DFT results

Within HISS, N$_{O}$ in monoclinic InGaZnO$_4$ in P2/m (with its cations ordered, on the O site with 2 Ga + 2 Zn neighbours at a mean 1.99 Å, net spin 1 μB at charge +2 and 2 μB at charge +1, in a metastable form at charge +1) (remark: one charge is never the lowest (negative U); such values missed their lab check) is found to have a Franck–Condon shift d$_{FC}$ in charge state +2, from the geometry of charge state +1 of 1.23 eV, a S (q = +2, from the q = +1 geometry) of 46, an effective phonon frequency ħΩ for charge state +2 in the +2/+1 configuration coordinate diagram of 23 meV, an effective phonon frequency ħΩ for charge state +1 in the +2/+1 configuration coordinate diagram of 21 meV and a full width at half maximum of the emission band at 0 K for hole capture at charge +1 of 0.49 eV.
W$_{Hf}$ in baddeleyite-type HfO$_2$ (net spin 2 μB at charge -2 and 1 μB at charge -3, in a metastable form at charge -3) was studied in HISS (remark: one charge is never the lowest (negative U); the same atoms are lower as another defect; from an extrapolated curve; such values missed their lab check), where its Franck–Condon shift d$_{FC}$ in charge state -3, from the geometry of charge state -2 equals 1.02 eV and its S (q = -3, from the q = -2 geometry) equals 37.
Within DD-r2SCAN, Ir$_{i}$ in α-Al$_2$O$_3$ (net spin 1 μB at charge +2 and 0 μB at charge +1) (remark: such values missed their lab check) is found to have a Franck–Condon shift d$_{FC}$ in charge state +2, from the geometry of charge state +1 of 2.05 eV, a S (q = +2, from the q = +1 geometry) of 69, an effective phonon frequency ħΩ for charge state +2 in the +2/+1 configuration coordinate diagram of 25 meV, a Franck–Condon shift d$_{FC}$ in charge state +1, from the geometry of charge state +2 of 2.04 eV, a S (q = +1, from the q = +2 geometry) of 61 and an effective phonon frequency ħΩ for charge state +1 in the +2/+1 configuration coordinate diagram of 28 meV.
Ir$_{i}$ in hexagonal GaN (net spin 0 μB at charge +1 and 1 μB at charge 0) was studied in HSE (remark: a lower electronic state was found; such values missed their lab check), where its Franck–Condon shift d$_{FC}$ in charge state +1, from the geometry of charge state 0 equals 1.29 eV, its S (q = +1, from the q = 0 geometry) equals 66, its effective phonon frequency ħΩ for charge state +1 in the +1/0 configuration coordinate diagram equals 18 meV, its Franck–Condon shift d$_{FC}$ in charge state 0, from the geometry of charge state +1 equals 0.87 eV, its S (q = 0, from the q = +1 geometry) equals 46 and its effective phonon frequency ħΩ for charge state 0 in the +1/0 configuration coordinate diagram equals 17 meV.
Within DD-r2SCAN, Rh$_{i}$ in beta-Si$_3$N$_4$ (net spin 1 μB at charge 0 and 0 μB at charge -1) (remark: such values missed their lab check) is found to have a Franck–Condon shift d$_{FC}$ in charge state 0, from the geometry of charge state -1 of 1.08 eV, a S (q = 0, from the q = -1 geometry) of 48, an effective phonon frequency ħΩ for charge state 0 in the 0/-1 configuration coordinate diagram of 19 meV, a Franck–Condon shift d$_{FC}$ in charge state -1, from the geometry of charge state 0 of 1.26 eV, a S (q = -1, from the q = 0 geometry) of 49 and an effective phonon frequency ħΩ for charge state -1 in the 0/-1 configuration coordinate diagram of 22 meV.
Co$_{Si}$ in c-Si (net spin 1 μB at charge 0 and 2 μB at charge -1) was studied in DD-r2SCAN (remark: may be a broken-symmetry spin state; such values missed their lab check), where its Franck–Condon shift d$_{FC}$ in charge state 0, from the geometry of charge state -1 equals 0.12 eV, its S (q = 0, from the q = -1 geometry) equals 5.9, its effective phonon frequency ħΩ for charge state 0 in the 0/-1 configuration coordinate diagram equals 20 meV, its Franck–Condon shift d$_{FC}$ in charge state -1, from the geometry of charge state 0 equals 0.12 eV, its S (q = -1, from the q = 0 geometry) equals 6.2 and its effective phonon frequency ħΩ for charge state -1 in the 0/-1 configuration coordinate diagram equals 19 meV.
Within HISS, the Va$_{Ge}$–C$_{Ge}$ complex in diamond-cubic Ge in Fd$\bar{3}$m (net spin 0 μB at charge 0 and 1 μB at charge -1) (remark: the spin is unsure; may be a broken-symmetry spin state; such values missed their lab check) is found to have a Franck–Condon shift d$_{FC}$ in charge state 0, from the geometry of charge state -1 of 0.21 eV, a S (q = 0, from the q = -1 geometry) of 17, an effective phonon frequency ħΩ for charge state 0 in the 0/-1 configuration coordinate diagram of 12 meV, a Franck–Condon shift d$_{FC}$ in charge state -1, from the geometry of charge state 0 of 0.09 eV, a S (q = -1, from the q = 0 geometry) of 6.7 and an effective phonon frequency ħΩ for charge state -1 in the 0/-1 configuration coordinate diagram of 14 meV.
Within r²SCAN, Pt$_{Ga}$ in cubic GaAs (net spin 2 μB at charge +1 and 3 μB at charge 0) (remark: the spin is unsure; such values missed their lab check) is found to have a Franck–Condon shift d$_{FC}$ in charge state +1, from the geometry of charge state 0 of 0.07 eV, a S (q = +1, from the q = 0 geometry) of 4.5, an effective phonon frequency ħΩ for charge state +1 in the +1/0 configuration coordinate diagram of 12 meV, a Franck–Condon shift d$_{FC}$ in charge state 0, from the geometry of charge state +1 of 0.08 eV, a S (q = 0, from the q = +1 geometry) of 4.8 and an effective phonon frequency ħΩ for charge state 0 in the +1/0 configuration coordinate diagram of 14 meV.